Q: What does DFT (r2SCAN) give for Be₂CeBa₂P₄ in No. 12?
A: The atomic volume is 23 Å³ per atom.

Task: estimate the DFT (r2SCAN) result for Sr2MnGaS5 in P1.
Answer: rate of change of the band gap with pressure -27.0 meV/GPa, calculated bandgap volume deformation potential α_V 1.27 eV, calculated dE_g^dir/d ln V 0.88 eV, d(log moment)/d(log volume) 0.19 and incompressibility K 47.1 GPa

Q: What does DFT (r2SCAN) give for Ta₆O₁₃ in No. 12 (remark: metallic, and in good metals electrons carry most of the heat)?
A: The B/G is 3.64, the v_l is 5.58 km s⁻¹, the speed of sound (transverse waves) is 2.50 km s⁻¹, the mean sound velocity v_m is 2.82 km s⁻¹, the Debye temperature is 354 K and the glass limit of κ_lat is 1.0 W/m·K.

Q: What does DFT (r2SCAN) give for the Mössbauer hyperfine parameters of 193Ir in Ir₂Rh₃Co₄ in No. 12?
A: The Ir isomer shift relative to Ir metal is 0.73 mm/s.

Q: What does DFT (r2SCAN) give for BiYCa₂O₆ in No. 146?
A: The elastic modulus c11 is 231 GPa, the elastic modulus c12 is 106 GPa, the elastic modulus c13 is 85.3 GPa, the elastic modulus c33 is 164 GPa, the elastic modulus c44 is 68.6 GPa and the elastic modulus c14 is -1.8 GPa.

Task: estimate the r²SCAN+rVV10 result for C₈H₃F₂MnO₅ in No. 14.
Answer: atomic volume 12 Å³ per atom

Q: What does DFT (r2SCAN) give for RuRhYb₂O₆ in No. 12?
A: The E_f is -2.2 eV atom⁻¹.

Task: estimate the DFT (r2SCAN) result for CuTiSiAs in No. 129.
Answer: E_f -0.5 eV atom⁻¹